First-principles data

compound  space group  system  theory  remark  result  expt.
La2CI  P6_3/mmc  -  r²SCAN  -  resistivity at 300 K 80.0 μΩ cm  -
lead monotelluride  P6_3/mmc  temperature: 600, bands: hse06, doping: 20  Boltzmann transport with scattering in proportion to the density of states (r2SCAN's bands fitted to HSE06's, with spin-orbit coupling)  -  Seebeck coefficient with 10²⁰ electrons per cm³ at 600 K, with scattering in proportion to the density of states -2 μV/K; Seebeck coefficient with 10²⁰ holes per cm³ at 600 K, with scattering in proportion to the density of states -53 μV/K  -
ordered Hg0.5Cd0.5S2C2N2  I-4  -  r²SCAN  -  density 3.16 g/cm³; energy above competing phases 306 meV/atom; cohesive energy 4.35 eV/atom  density = 3.254 g/cm³ (tetragonal, X-ray density)
TlLi3Cl6  C2/m  -  r2SCAN+rVV10  -  computed band gap 2.56 eV  -
LiUSiO5  Cc  -  r²SCAN  -  volume 13.9 Å³ per atom  -
CuPSe3  P-31m  -  PBEsol  -  net magnetic moment 0.00 μB per atom  -
RuSeS  P2_13  -  r²SCAN  without LO-TO splitting  highest zone-center phonon frequency 368 cm⁻¹  -
NH6Ga  R3m  -  a learned potential, on a structure that the potential relaxed and DFT didn't  -  volume by a learned potential, on a structure that it relaxed and DFT didn't 9.77 Å³ per atom; formation energy by a learned potential, on a structure that it relaxed and DFT didn't -0.136 eV per atom; energy above rivals by a learned potential, on a structure that it relaxed and DFT didn't 45 meV per atom  -
ThCr2Si2-type BaRh2As2  I4/mmm  -  PBEsol  -  computed band gap 0.00 eV  -
CdPb2F6  Immm  -  r²SCAN  without LO-TO splitting  highest zone-center phonon frequency 355 cm⁻¹  -
cubic double perovskite CuBiCs2Br6  -  -  r2SCAN+rVV10  -  formation energy -1.27 eV per atom  -
AlAc3C  Pm-3m  -  r²SCAN  -  volume 32.4 Å³ per atom  -
caesium metaarsenite  Cc  gap: HSE06, wavelength: 589, thickness: 500  r2SCAN+rVV10 with independent particles and HSE06's gap  -  electronic permittivity by independent particles 3.29  -
Ir4MgY  F-43m  -  PBEsol  -  logarithmic mean energy of the phonons that couple 9.0 meV; London penetration depth without defects 89 nm; coherence length without defects 13 nm; spread of the superconducting gap over the Fermi surface 41 %; product of λ and the phonons' mean square energy 156 meV²  -
Li2Pb2Te3  R-3m  -  r²SCAN  -  volume 30.1 Å³ per atom  -
IrNa3F6  R-3  -  r2SCAN+rVV10  -  volume 13.1 Å³ per atom  -
Tc2Li3Si4  P-3m1  -  PBEsol  -  net magnetic moment 0.00 μB per atom  -
Al2Zn2AgIr3  P4/mmm  -  PBEsol  -  resistivity at 300 K of a square wire 8 nm wide 22.0 μΩ cm  -
NbTaBaO6  Pmc2_1  -  PBEsol  -  density 6.84 g/cm³  -
WP4  C2/c  -  rev-vdW-DF2  -  net magnetic moment 0.00 μB per atom  -
BaSn4Te5  Immm  temperature: 300  PET-OMAD, anharmonic (SCPH) (on a structure that the potential relaxed and DFT didn't)  -  lowest static frequency in the superlattice at 300 K by SCPH in a learned potential 6 cm⁻¹; static frequency of the softest mode that doubles the cell at 300 K by SCPH in a learned potential 9 cm⁻¹; static frequency of the lowest optical mode at Γ, if it's polar, at 300 K by SCPH in a learned potential 13 cm⁻¹; anharmonicity σ at 300 K by SCPH in a learned potential 0.37; vibrational free energy at 300 K by SCPH in a learned potential -83.9 meV per atom  -
MgAuIn  F-43m  -  r²SCAN  -  formation energy -0.46 eV per atom  -
MoCd2MgO6  R3  -  HSE06  -  computed band gap 3.17 eV  -
MoNbTe2I2  Imm2  -  r2SCAN+rVV10  -  largest atomic moment 0.45 μB; magnetisation 0.00 T; lead of parallel spins over the best other order -1 meV per magnetic atom  -
CuRaH2  I4/mcm  -  r²SCAN  -  net magnetic moment 0.00 μB per atom  -
Sr2P2S6  P21/c  -  r2SCAN+rVV10  -  net magnetic moment 0.00 μB per atom  -
avogadrite (potassium borofluoride)  -  -  r²SCAN  -  electronic permittivity 1.85  -
calomel (mercury monochloride)  -  -  r2SCAN+rVV10  -  net magnetic moment 0.00 μB per atom  -
LiCuAl  P-62m  -  PBEsol, at 300 K with vibrations  -  volume at 300 K with vibrations by PBEsol 13.46 Å³ per atom  -
IrBaKH6  F-43m  -  HSE06  -  computed band gap 4.37 eV  -
NbReSi  P-62m  -  phonons alone in r2SCAN, at 300 K  -  mean free path of electrons at 300 K in r2SCAN 1.9 nm  -
ULiNaO4  Pnma  -  HSE06, on the structure from r2SCAN  -  electronic permittivity in HSE06 3.63  -